Calculated properties

| Compound | Space group | System | Theory | Remark | E$_{vac}$ − E$_F$ [eV] | expt. |
|---|---|---|---|---|---|---|
| monoclinic CoNiGeSi(100) | P2$_1$, #4 | 13.5 Å thick | r2SCAN meta-GGA | - | 4.68 | - |
| cubic V$_4$GaS$_8$(001) | - | 9.8 Å thick | DFT (PBEsol) | - | 5.08 | - |
| rock-salt HfN | Fm-3m | (001) surface, 6.8 Å film | revPBE | - | 1.85 | HfN (Fm-3m): work function = 3.7 eV |
| tetragonal Ti$_2$AgCu intermetallic | P4mm, #99 | (110) face, 8.9 Å thick | DFT-LDA | - | 4.56 | - |
| tetragonal niobium arsenide (NbAs) | I4$_1$md, #109 | (100) face, 5.2 Å thick | DFT (PBE) | - | 4.43 | - |
| monoclinic ruthenium cobalt silicide (RuCoSi$_2$) | P2$_1$, #4 | (001) face, 4.6 Å thick | DFT (PBEsol) | - | 4.65 | - |
| orthorhombic CoPd$_2$Ni$_3$ intermetallic | Amm2, #38 | (010) face, 5.6 Å thick | DFT (PBE) | - | 4.78 | - |
| monoclinic PdTa$_2$S$_3$Se$_3$ | Cm, #8 | free-standing 2D crystal, 2L | DFT-LDA | - | 5.49 | - |
| tetragonal MnAu$_2$ intermetallic | I4/mmm, #139 | (110) face, 11.8 Å thick | DFT (PBEsol) | - | 4.87 | - |
| B27 TiSi(010) | - | 5.4 Å thick | DFT (PBEsol) | - | 4.15 | - |
| epsilon-Cu$_3$Sn(100) | Pmmn, #59 | 8.5 Å thick | DFT-LDA | - | 4.88 | - |
| orthorhombic ordered Hf$_{0.5}$Ti$_{0.5}$Si(010) | Pmc2$_1$, #26 | 10.2 Å thick | r2SCAN meta-GGA | - | 3.97 | - |
| tetragonal strontium copper nickel arsenide (SrCuNiAs$_2$) | I$\bar{4}$m2, #119 | (100) face, 4.1 Å thick | DFT (PBE) | - | 3.61 | - |
| HfPtSi2 | Pmn21 | (010) surface, 11.4 Å film | r2SCAN meta-GGA | - | 3.89 | - |
| AlB2-type CaGa$_2$(11$\bar{2}$0) | - | 8.6 Å thick | DFT (PBEsol) | - | 3.97 | - |
| trigonal HfSeTe | P3m1, #156 | free-standing 2D crystal, 3L | DFT-LDA | doubtful | 5.14 | - |